{"formula": "La1 Lu3 N4", "sg": "Pm-3m", "xc": "PET-OMat-S+D3(BJ) (machine-learned potential)", "remark": "doubtful: the cell and its end members may not have kept one structure", "mixing energy relative to LuN and LaN in the Fm-3m structure [meV atom⁻¹]": 144.8}
{"formula": "La3 Lu1 N4", "sg": "Pm-3m", "xc": "optB88-vdW", "remark": "doubtful: it includes the strain energy of another functional's geometry", "mixing energy relative to LuN and LaN in the Fm-3m structure [meV atom⁻¹]": 134.4}